Task: estimate the r2SCAN ΔSCF on r2SCAN+rVV10 geometries result for a surface Hf atom (bonded to 5 O, and to O of the adsorbate; 3.1 Å below the adsorbate-free surface's top heavy atom) beside reacted CO2 (turned into CHO3 (with OH from the slab, on Hf)) on amorphous HfO2 with 6.7 OH per nm² (coverage 0.84 per nm²) (remark: its lab check passed, but had no case like this; one small patch, and a learned potential made the glass; its calibration, in a metal, may not carry over; other products may be lower; less sure for a transition metal in a compound).
Answer: hafnium 4f7/2 ionisation energy referred to the adsorbate-free surface's vacuum level after calibration against a single measured line 21.00 eV